DFT results

| crystal | symmetry | case | method | remark | result |
|---|---|---|---|---|---|
| corundum-type titanium(III) oxide | R-3c | substitutional Cr impurity at the Ti site, 25% Cr doping | HSE06 | doubtful: the cells may be in different spin or electronic states, so their differences needn't come from the stated change | density of states within about 0.4 eV of the Fermi level 0.001 states/eV per atom |
| HfZrTaSe6 | R3 | - | LDA | doubtful: it includes the strain energy of another functional's geometry | formation energy -1.14 eV per atom |
| FeTaNbO6 | Cm | - | HSE06 | - | largest spin moment on one atom 3.709 μB; energy of mixing from FeNb2O6 and FeTa2O6 in the C2/m structure -0.672 meV/atom |
| Mg4MnNi7 | P2/m | far pair | HISS | doubtful | spin polarisation near the Fermi level -12.25 %; net spin moment of the cell 15.2 μB |
| Y3Cu | P4/mmm | (110) surface, 4.9 Å film | HSE06 | - | work function 2.76 eV |
| Sn3Ge2SiN8 | Cm | neutral Si-on-Sn antisite (4-fold site), 28-atom cell, from the pure elements | r2SCAN+D3(BJ) | doubtful: the cell isn't fully relaxed | formation energy -1.75 eV |
| Sc3In2Te6 | C2/m | (110) surface, 5.9 Å film | PBEsol | - | surface energy 0.46 J/m² |
| HfSeTe | Cm | substitutional Sb impurity at the Te site (site 4 of 5), sublattice concentration 1/10 | rVV10 | - | substitution energy 1.34 eV |